compound; symmetry; case; method; remark; result
alpha-aluminium oxide; -; Cu–N defect pair (Cuᵢ–N_O), defect charge +1, electron spin 1/2, point symmetry ~C1; PBEsol on HSE06 geometries; -; "net spin on all the Al atoms 0.02 electrons; net spin on all the Cu atoms 0.50 electrons; net spin on all the N atoms 0.21 electrons; net spin on all the O atoms 0.27 electrons"
Zr(NMe2)4 adsorbed on fluorinated anatase TiO2(101), with 5.2 terminal F and 5.2 bridging F per nm²; -; intact molecule, surface coverage 0.86 nm^-2; rev-vdW-DF2//r2SCAN+rVV10; "not checked against measurements; the gap nearly closes, so it's sensitive to the cell and method; at best metastable, as a reacted form is lower in r2SCAN+rVV10"; adsorption energy (negative if bound) -1.83 eV
4H-SiC; P63mc; C on Si's site next to Cl on C's site, on the hexagonal site of C and the quasi-cubic site of Si, net spin 0 μB at charge +1 and 1 μB at charge 0; HISS; such values missed their lab check; emission width at 0 K (hole capture at charge 0) 0.50 eV
InGaZnO4; P2/m; vacancy of O next to a vacancy of O, Ga and Zn ordered in rows, charge +1, spin 1/2, on the O site with 3 In and 1 Zn at a mean 2.12 Å and the O site with 3 In and 1 Zn at a mean 2.12 Å, about C2h symmetry; r2SCAN on HSE06 geometries; this charge is never the stable one; "net spin on all the Ga atoms 0.02 electrons; net spin on all the In atoms 0.42 electrons; net spin on all the O atoms 0.41 electrons; net spin on all the Zn atoms 0.15 electrons"